DFT results

At the PBE level, Ge1 Si4 in R-3m (biaxially strained by -1% in the (0001) plane) shows a c-axis length of 47.94 Å, a ρ_calc of 2.971 g/cc, an avg. NN distance r_NN of 2.367 Å, a min. Ge–1NN distance of 2.385 Å and a maximum distance from Ge to its first-shell neighbors of 2.423 Å.

At the PBEsol level, InAlSb2 in P-4m2 (remark: doubtful) shows a c-axis length of 6.337 Å.